DFT results

Formula, Space group, Method, Remark, Result, measured
Cs4MnF6, R-3c, r2SCAN+U, the magnetic order is undecided, max. atomic moment 4.29 μB; saturation magnetisation μ_0M_s 0.23 T; magnetic energy difference ΔE = E_other − EFM (lowest-energy other order) 0.0 meV per magnetic atom, -
Fe6GaB2, "Immm, orthorhombic", r²SCAN, -, max. atomic moment 2.64 μB; saturation magnetisation μ_0M_s 1.79 T; absolute DOS spin polarization at EF 34 %; magnetic energy difference ΔE = E_other − EFM (lowest-energy other order) 109 meV per magnetic atom, -
Ba16CdMn7I48, P-1, r2SCAN+U+rVV10, the magnetic order is undecided, max. atomic moment 4.61 μB; saturation magnetisation μ_0M_s 0.02 T; magnetic energy difference ΔE = E_other − EFM (lowest-energy other order) -1 meV per magnetic atom, -
In7OsV8O32, C2/m, HSE, the magnetic order is undecided, max. atomic moment 0.54 μB; saturation magnetisation μ_0M_s 0.02 T, -
Sr2VCl6, "P321, trigonal", r²SCAN, the magnetic order is undecided, max. atomic moment 2.50 μB; saturation magnetisation μ_0M_s 0.04 T; magnetic energy difference ΔE = E_other − EFM (lowest-energy other order) 0.0 meV per magnetic atom, -
Mg32MnPt16Sn15, "Fmm2, orthorhombic", r²SCAN, the magnetic order is undecided, max. atomic moment 4.16 μB; saturation magnetisation μ_0M_s 0.04 T; absolute DOS spin polarization at EF 3 %, -
CaLaFeSbO6, P1, r2SCAN+U, -, max. atomic moment 3.43 μB; saturation magnetisation μ_0M_s 0.00 T; magnetic energy difference ΔE = E_other − EFM (lowest-energy other order) -9 meV per magnetic atom, -
Cd15TcO8Te8, "C2, monoclinic", r²SCAN, the magnetic order is undecided, max. atomic moment 1.62 μB; saturation magnetisation μ_0M_s 0.05 T; absolute DOS spin polarization at EF 59 %; magnetic energy difference ΔE = E_other − EFM (lowest-energy other order) 0.0 meV per magnetic atom, -
La8InBi5, "I-4, tetragonal", r²SCAN, -, max. atomic moment 0.23 μB; saturation magnetisation μ_0M_s 0.09 T; absolute DOS spin polarization at EF 63 %; magnetic energy difference ΔE = E_other − EFM (lowest-energy other order) 8 meV per magnetic atom, -
rock-salt MnO, Fm-3m, HSE, -, max. atomic moment 4.25 μB; saturation magnetisation μ_0M_s 0.00 T; magnetic energy difference ΔE = E_other − EFM (lowest-energy other order) -89 meV per magnetic atom, "ordered moment = 5 μB (for Mn, neutron diffraction)"
Ba3Co10O17, "R-3m, rhombohedral", r2SCAN+rVV10, -, max. atomic moment 2.45 μB; saturation magnetisation μ_0M_s 0.10 T; absolute DOS spin polarization at EF 20 %; magnetic energy difference ΔE = E_other − EFM (lowest-energy other order) -50 meV per magnetic atom, -
Sr15Cu8CoO24, "C2, monoclinic", r2SCAN+U, -, max. atomic moment 2.64 μB; saturation magnetisation μ_0M_s 0.02 T, -
GdPtZn2, Cmcm, r²SCAN, -, max. atomic moment 7.08 μB; saturation magnetisation μ_0M_s 1.16 T; absolute DOS spin polarization at EF 14 %; magnetic energy difference ΔE = E_other − EFM (lowest-energy other order) 5 meV per magnetic atom, -
MnPt2Cu5, "Pbam, orthorhombic", r²SCAN, -, max. atomic moment 3.98 μB; saturation magnetisation μ_0M_s 0.00 T; absolute DOS spin polarization at EF 0.00 %; magnetic energy difference ΔE = E_other − EFM (lowest-energy other order) -24 meV per magnetic atom, -
ZrNi15Sb4, P4/mmm, r²SCAN, -, max. atomic moment 0.14 μB; saturation magnetisation μ_0M_s 0.05 T; absolute DOS spin polarization at EF 17 %, -
Li4Mn2(PO4)3, "P-1, triclinic", r2SCAN+U, -, max. atomic moment 4.19 μB; saturation magnetisation μ_0M_s 0.00 T; magnetic energy difference ΔE = E_other − EFM (lowest-energy other order) -1 meV per magnetic atom, -